DFT results

## hexagonal GaN, point defect Al_{i}
r2SCAN results
Bader charge of the Al atom (defect charge +3): 2.50 e
Bader charge of the Al atom (defect charge +1): 2.49 e

## unimolecular decomposition of the free SiCl2BrI cation to Br + SiCl2I⁺
ωB97M-V//ωB97X-D3(BJ) results
remark: not checked against measurements
dissociation energy at 0 K: 1.55 eV

## reaction Ni(CH3CH(CH3)NCHCHNC(CH3)CH3)(iPr-dad)* → Ni(iPr-dad)* + CH3CH(CH3)NCHCHNC(CH3)CH3* on Al/Ni-terminated NiAl(110), iPr-dad: 1,4-diisopropyl-1,4-diazabutadiene
harmonic transition-state theory on RPBE//rev-vdW-DF2 results
remark: the barrier may be far too high, as the path may not begin at the reactant's lowest pose
log10 of the forward rate constant in s⁻¹ (200 °C): 2.5
log10 of the forward rate constant in s⁻¹ (300 °C): 4.2
log10 of the forward rate constant in s⁻¹ (400 °C): 5.5
log10 of the backward rate constant in s⁻¹ (300 °C, per site at unit coverages): -8.8

## H-transfer step from adsorbed SiHF3 to the Mo(111) surface, SiHF3* → SiF3* + H*
r²SCAN+rVV10//rev-vdW-DF2 results
remark: the same calculation in rev-vdW-DF2 missed its lab check; it probably has a faster way to split; no saddle was found on the path
energy of the proposed path's top above the adsorbed reactant: 0.12 eV
energy of the proposed path's top relative to the gas-phase reactant: -0.38 eV

## gaseous GaCl3(NCMe), name: (acetonitrile)trichlorogallium
binary-encounter-Bethe (BEB) theory on Hartree-Fock orbitals with an ωB97M-V threshold results
remark: not checked against measurements
total electron-impact ionization cross section at 12 eV: 0.203 Å²
total electron-impact ionization cross section at 15 eV: 2.25 Å²
total electron-impact ionization cross section at 20 eV: 6.21 Å²
total electron-impact ionization cross section at 30 eV: 11.8 Å²
total electron-impact ionization cross section at 50 eV: 16.5 Å²
total electron-impact ionization cross section at 70 eV: 17.6 Å²

## Al substituting for Hf at the 180° domain wall on (010) in ferroelectric orthorhombic (Pca2_1) Hf0.5Zr0.5O2, tetragonal distortion pattern retained, polar layers in registry, cations ordered in alternating (001) planes, q = -1, defect at fractional coordinates (0, 0, 0) of the nonpolar parent, 53 Å² of wall per defect, wall migration without O atoms leaving their cation tetrahedra
LDA on r²SCAN+rVV10 geometries results
remark: not checked against measurements
barrier for the same area of wall without the defect: 0.080 eV

## gaseous SnCl(NH2)3, name: triamidochlorotin
ωB97M-V without VV10//ωB97X-D3(BJ) results
remark: not checked against measurements
mean static electronic polarizability: 11.8 Å³

## Si(111), with one H on each top Si atom, etch step (*Si)3SiH + H2O(g) → (*Si)3Si(OH) + H2(g) (H2O replacing H), 1.15 nm² cell
ωB97M-V//r²SCAN+rVV10 results
remark: r2SCAN+rVV10 missed its lab check on barriers
activation barrier (from the adsorbed state): 1.67 eV
transition-state energy (relative to the separated reactants): 1.57 eV
reverse barrier (from the adsorbed products): 2.15 eV
overall barrier (largest rise from any state to a later one, desorption included): 1.67 eV